When an O atom (bonded to 1 Ga and 2 Zn; to 1 In, 1 Ga and 2 Zn without the defect; 2.08 Å from the defect) at interstitial H (charge -1; as a hydroxyl; nearest metals Zn at 2.5 Å, Ga at 2.8 Å, In at 2.9 Å, Zn at 3.0 Å and Ga at 3.1 Å) in amorphous InGaZnO4 (cooled at 270 K/ps) is calculated with HSE06 on r2SCAN geometries (remark: such values missed their lab check; a learned potential made the glass; metals trap two of the electrons, and in HSE06 such forms are almost never as stable as charge +1; includes a lasting rearrangement of the glass), the C_Q (e²qQ/h) of ¹⁷O is -4.19 MHz.